First-principles data

Within r2SCAN, a neutral tin vacancy defect (site 2 of 4) in Sn4Cu3Au (P-3m1) (48-atom cell) is found to have a density of states within about 0.4 eV of the Fermi energy of 0.331 states/eV per atom.
Within optB88-vdW, NbTa2TiO8 (Pmm2) (remark: doubtful: it relaxed to a cell whose proportions differ from the given one's by over 8%) is found to have a density of states within about 0.4 eV of the Fermi energy of 0.226 states/eV per atom.
Pd substituting for Nb in Nb3Rh (Pm-3n) (1 in 24) was studied in r2SCAN+rVV10, where its density of states within about 0.4 eV of the Fermi energy equals 0.829 states/eV per atom.
AlMoWTi (F-43m) was studied in PBEsol, where its density of states within about 0.4 eV of the Fermi energy equals 0.895 states/eV per atom.
Fe substituting for Al (next to 1 Al and 4 Au) in Ba2Au2Al6Si3 (I4mm) (1 in 12) was studied in PBEsol, where its density of states within about 0.4 eV of the Fermi energy equals 0.415 states/eV per atom, its spin polarisation near the Fermi level equals -12.98 %, its net spin magnetisation per cell equals 2.903 μB and its highest spin magnetic moment among all atomic sites equals 2.960 μB.
Within HSE06, a neutral V vacancy in ScZnVO4 (Imma) (28-atom cell) is found to have a density of states within about 0.4 eV of the Fermi energy of 0.000 states/eV per atom and a net spin magnetisation per cell of 3 μB.
Within r2SCAN, a neutral silver vacancy defect (site 2 of 5) in Ag10LaSr (Pmmm) (24-atom cell) is found to have a density of states within about 0.4 eV of the Fermi energy of 0.462 states/eV per atom.
Within r2SCAN+SOC, Cd substituting for Al (site 3 of 5) in ZnGa3Al12 (P4/mmm) (1 in 24) is found to have a density of states within about 0.4 eV of the Fermi energy of 0.337 states/eV per atom.